First-principles data

1. LaCuSnSe3 (space group Cmcm): r2SCAN+rVV10 shifted to the HSE06 gap calculated onset above band gap 0.21 eV, onset of direct absorption at 10 per μm 2.53 eV, direct absorption at 589 nm 2.1 per μm, efficiency of an ideal solar cell 0.5 μm thick by direct absorption 19.8 %
2. Tl2NiCl5 (space group P4/mmm): r2SCAN+U+rVV10 shifted to the HSE06 gap calculated onset above band gap 0.44 eV, onset of direct absorption at 10 per μm 1.71 eV, direct absorption at 589 nm 12 per μm, efficiency of an ideal solar cell 0.5 μm thick by direct absorption 21.9 %
3. NaNbF5 (space group C2/c): r2SCAN shifted to the HSE06 gap calculated onset above band gap 0.00 eV, onset of direct absorption at 10 per μm 2.21 eV, direct absorption at 589 nm 0.00 per μm, efficiency of an ideal solar cell 0.5 μm thick by direct absorption 14.9 %
4. Sr3GeH2 (space group Cmcm): r2SCAN+rVV10 shifted to the HSE06 gap calculated onset above band gap 0.13 eV, onset of direct absorption at 10 per μm 1.51 eV, direct absorption at 589 nm 54 per μm, efficiency of an ideal solar cell 0.5 μm thick by direct absorption 22.5 %
5. CaTiN2 (space group R-3m): r2SCAN shifted to the HSE06 gap calculated onset above band gap 1.21 eV, onset of direct absorption at 10 per μm 2.18 eV, direct absorption at 589 nm 4.0 per μm, efficiency of an ideal solar cell 0.5 μm thick by direct absorption 6.4 %
6. Fe4O5F3 (space group Pc): r2SCAN+U shifted to the HSE06 gap calculated onset above band gap 0.01 eV, onset of direct absorption at 10 per μm 2.15 eV, direct absorption at 589 nm 0.00 per μm, efficiency of an ideal solar cell 0.5 μm thick by direct absorption 20.4 %
7. Pa2O4Se (space group R-3m): r2SCAN shifted to the HSE06 gap + SOC calculated onset above band gap 0.14 eV, onset of direct absorption at 10 per μm 1.95 eV, direct absorption at 589 nm 14 per μm, efficiency of an ideal solar cell 0.5 μm thick by direct absorption 27.8 %
8. Ag3VS4 (space group C2/c): r2SCAN shifted to the HSE06 gap calculated onset above band gap 0.44 eV, onset of direct absorption at 10 per μm 1.87 eV, direct absorption at 589 nm 19 per μm, efficiency of an ideal solar cell 0.5 μm thick by direct absorption 20.2 %